Within r²SCAN, Cs3LaI4Br2 (P42/m) is found to have an electronic permittivity of 3.21. TlReO4 (I41/a) was studied in r²SCAN, where its density-of-states mass of the electrons equals 4.68 mₑ, its electron mass in the lightest direction equals 1.00 mₑ, its electron mass in the heaviest direction equals 12.03 mₑ, its electrons' distance to the next band at their edge equals 0.53 eV, its density-of-states mass of the holes equals 4.79 mₑ and its hole mass in the lightest direction equals 1.35 mₑ. monoclinic Cs2Te2S (Cc, #9) was studied in r²SCAN, where its electronic permittivity by r2SCAN equals 6.30. Within r²SCAN, hexagonal ThN6 (P63/m, #176) is found to have a volume of 18 Å³ per atom. RbAg2VS4 (Ama2) was studied in HSE06, where its theoretical band gap equals 1.9 eV. cubic InY3 (Pm-3m, #221) was studied in r2SCAN, for the best-conducting or the mean polarisation, where its energy of the lowest plasmon for the best-conducting or the mean polarisation equals 12.62 eV. Y2C2S (C2/m) was studied in r²SCAN, where its density equals 4.59 g/cm³, its energy above competing phases equals 7 meV/atom, its cohesive energy equals 6.51 eV/atom and its states at Fermi level equals 0.25 per eV per atom. Within HSE06, on the structure from r2SCAN, BAsO3 (Cc) is found to have an electronic permittivity in HSE06 of 2.86. Within r2SCAN+rVV10, trigonal RuY2I2 (P-3m1, #164) is found to have a highest plasma frequency of any direction of 1.16 eV and a difference between the highest and the lowest plasma frequency of 0.71 eV. Within r²SCAN, tetragonal CuAgBa2O4 (I4/mmm, #139) is found to have a formation energy of -1.7 eV per atom. ThRhSb (P63mc) was studied in r²SCAN, where its volume equals 24 Å³ per atom. Within r2SCAN+rVV10, tetragonal BeK3F5 (I4/mcm, #140) is found to have a density of 2.80 g/cm³, an energy above competing phases of -6 meV/atom and a cohesive energy of 4.51 eV/atom. Within HSE06, trigonal CoLiS2 (P-3m1, #164) is found to have a theoretical least direct gap of 2.52 eV. NaGaGe (P4/nmm) was studied in r²SCAN, where its density equals 4.27 g/cm³, its energy above competing phases equals 35 meV/atom, its cohesive energy equals 2.79 eV/atom and its states at Fermi level equals 0.17 per eV per atom. double perovskite ScBa2SbO6 was studied in r2SCAN+rVV10, where its net magnetic moment equals 0.0 μB per atom. monoclinic AlC2O3 (C2/m, #12) was studied in r2SCAN+rVV10, where its static dielectric constant equals 5. Within r²SCAN, hexagonal Cs2Mo3O12Se (P63, #173) (remark: without LO-TO splitting) is found to have a highest zone-center phonon frequency of 977 cm⁻¹. orthorhombic HgLi2SCl2 (Cmc21, #36) was studied in PBEsol, where its volume equals 23 Å³ per atom. Within r2SCAN+D4, at 0 K, by one route, tetragonal MoOCl4 (I4, #79) is found to have a spontaneous polarisation of 35.7 μC/cm². Within r²SCAN, triclinic MoFeLi3O5 (P-1, #2) is found to have a formation energy of -2.1 eV per atom. Within r2SCAN+rVV10, orthorhombic AgNaSe (Pnma, #62) is found to have a density-of-states mass of the electrons of 0.11 mₑ, an electron mass in the lightest direction of 0.10 mₑ, an electron mass in the heaviest direction of 0.16 mₑ, an electrons' distance to the next band at their edge of 1.56 eV, a density-of-states mass of the holes of 1.08 mₑ and a hole mass in the lightest direction of 0.21 mₑ. tetragonal PdCs2Br4 (P4/mmm, #123) was studied in r2SCAN+rVV10, where its highest vibration at Γ, without the longitudinal shift equals 242 cm⁻¹, its scattering efficiency of the strongest Raman line above 50 cm⁻¹ equals 250.0 10⁻⁹ per cm and steradian, its scattering efficiency of all the Raman lines above 50 cm⁻¹, longitudinal ones aside equals 680.6 10⁻⁹ per cm and steradian and its share of the strongest Raman line in the area of all above 50 cm⁻¹, longitudinal ones aside equals 37 %. Within r²SCAN, rhombohedral ThYAs2 (R-3m, #166) is found to have a net magnetic moment of 0.0 μB per atom. cubic AlNi2Si3 (Pn-3m, #224) was studied in r²SCAN, where its density equals 4.78 g/cm³, its cohesive energy equals 4.95 eV/atom and its states at Fermi level equals 0.19 per eV per atom.